First-principles data

With PET-MAD-S 1.6 (machine-learned potential), we obtain for orthorhombic Li2AgSb [Cmcm] (remark: without LO-TO splitting) a highest phonon wavenumber at q = 0 (without LO–TO splitting) of 351 cm^-1.